DFT results

Q: What does HSE give for FeO2 (P42nm) (+1.6% uniaxial strain along [100], other dimensions held)?
A: The calculated band gap is 1.16 eV.

Task: estimate the HSE result for Cd$_3$Se$_2$Te (P3m1, trigonal) (+3% (0001) biaxial strain, out-of-plane dimension fixed).
Answer: calculated band gap 0.95 eV

Q: What does GGA-PBEsol give for kesterite-type Cu$_2$ZnGeTe$_4$ ((110) plane strained biaxially by -0.5%)?
A: The volume is 26.4 Å³ per atom.

Task: estimate the r²SCAN-L result for ScZrAl4 (F-43m) (on the lattice of ScZrGa4).
Answer: density of states within about 0.2 eV of the Fermi level 0.378 states/eV per atom

Task: estimate the r²SCAN+D3(BJ) result for PtN$_2$O$_2$ (R$\bar{3}$m, rhombohedral) (under an applied pressure of 1 GPa) (remark: without LO-TO splitting).
Answer: top optical phonon 2422 cm⁻¹

Q: What does r²SCAN+rVV10 give for WRh$_3$ (P6$_3$/mmc, hexagonal)?
A: The density of states within about 0.2 eV of the Fermi level is 0.724 states/eV per atom.

Q: What does AM05 give for orthorhombic NiGe (+1.6% (010) biaxial strain, out-of-plane dimension fixed)?
A: The density of states within about 0.2 eV of the Fermi level is 0.314 states/eV per atom, the energy relative to the unstrained cell is 6.179 meV/atom and the mean in-plane stress, positive in tension is 4.621 GPa.

Task: estimate the r²SCAN result for GeSi$_7$ (I$\bar{4}$2m, tetragonal) ((001) plane strained biaxially by +2%).
Answer: strain normal to the (001) plane -1.457 %

Q: What does optB88-vdW give for SrCaTe$_2$ (P4/mmm, tetragonal)?
A: The volume is 35.1 Å³ per atom.

Q: What does r²SCAN give for WPt$_2$Al (P4/mmm, tetragonal)?
A: The elastic Debye temperature is 331.9 K.

Q: What does BEEF-vdW give for SnMo3Se2Te6 (P3m1)?
A: The energy of formation is -0.20 eV per atom.

Task: estimate the mBEEF result for CsH2SI (Pmma).
Answer: volume 37.9 Å³ per atom

Task: estimate the HSE result for KAlO$_3$ (P4mm, tetragonal).
Answer: energy of formation -1.31 eV per atom

Q: What does HSE give for CaPdCu$_2$ (R3m, rhombohedral)?
A: The density of states within about 0.2 eV of the Fermi level is 0.308 states/eV per atom and the mean Fermi velocity is 8.662 10⁵ m/s.

Task: estimate the r²SCAN result for Sn$_3$S$_2$I$_2$ (C2/m, monoclinic) (remark: doubtful).
Answer: mean electronic relative permittivity 8.669 and long-wavelength refractive index (mean over directions) 2.944

Q: What does GGA-PBEsol give for Mn$_2$InGa$_2$ (Cmmm, orthorhombic) (remark: not the ground state)?
A: The net moment is 1.11 μB per atom.

Task: estimate the MACE-MPA-0 (machine-learned potential) result for TiMoSi$_4$C$_6$ (Pmm2, orthorhombic).
Answer: lowest optical phonon at the zone centre (negative if imaginary) 58.27 cm⁻¹

Q: What does r²SCAN give for Na$_2$Ge$_2$O$_5$ (C2/m, monoclinic)?
A: The hole mass (harmonic mean over directions) is 2.748 m_e.

Task: estimate the GGA-PBEsol result for AuInPd$_2$ (Pmm2, orthorhombic).
Answer: density 13.24 g/cm³, mean distance to the nearest neighbour 2.759 Å, lattice constant a 2.994 Å, lattice constant b 3.917 Å, lattice constant c 5.611 Å and mean distance from the Pd site to its first shell of neighbours 2.893 Å

Q: What does GGA-PBEsol give for VNbMoP$_3$ (R3, rhombohedral) ((0001) plane strained biaxially by +1.6%)?
A: The lowest optical phonon at the zone centre (negative if imaginary) is 196.6 cm⁻¹.

Task: estimate the GW (G₀W₀@r²SCAN) result for AlSiP (P3m1) (-1.5% uniaxial strain along [0001]).
Answer: calculated band gap 1.82 eV

Q: What does HSE give for CoPt$_5$ (P4/mmm, tetragonal)?
A: The calculated band gap is 0.00 eV.

Task: estimate the rSCAN result for HfTi2Ir9 (P-3m1).
Answer: calculated band gap 0.00 eV

Q: What does r²SCAN give for Cu2B2S3Se (C2) (-1% biaxial strain in the (001) plane) (remark: without LO-TO splitting)?
A: The top optical phonon is 657 cm⁻¹.

When unstrained AlP (zincblende, F-43m) is measured, the band gap is 2.4 eV (indirect).
Task: estimate the r²SCAN+D3(BJ)-ATM result for zinc-blende AlP (F$\bar{4}$3m, cubic) (under uniaxial strain of +2.4% in the [111] direction).
Answer: calculated band gap 1.83 eV

Task: estimate the r²SCAN+rVV10 result for CaAgSCl (R3m).
Answer: density 3.759 g/cm³, mean distance to the nearest neighbour 2.665 Å, lattice constant a 4.069 Å, lattice constant c 19.92 Å and mean distance from the Ag site to its 3 nearest neighbours 2.534 Å

Task: estimate the GGA-PBEsol result for Sr4Sb2O (I4mm) (-1.2% biaxial strain in the (001) plane) (remark: doubtful).
Answer: mean electronic relative permittivity 8.743 and long-wavelength refractive index (mean over directions) 2.957

Q: What does r²SCAN+rVV10 give for MgSc$_3$Fe$_2$ (P4/mmm, tetragonal) (remark: doubtful: the cells may be in different spin or electronic states, so their differences needn't come from the stated change)?
A: The density of states within about 0.4 eV of the Fermi level is 0.875 states/eV per atom.

Q: What does r²SCAN give for LuFCl$_2$ (C2/c, monoclinic) (under an applied pressure of 12 GPa)?
A: The static permittivity is 8.6.

Task: estimate the r²SCAN result for SrSnBr$_6$ (Fm$\bar{3}$m, cubic).
Answer: lowest optical phonon at the zone centre (negative if imaginary) -34.57 cm⁻¹

Q: What does r²SCAN give for SrZrO$_3$ (R$\bar{3}$c, rhombohedral) (remark: without LO-TO splitting)?
A: The top optical phonon is 801 cm⁻¹.

Q: What does r²SCAN give for RbBe2F5 (C2) (+6.75% shear strain between [001] and [010])?
A: The static permittivity is 4.7.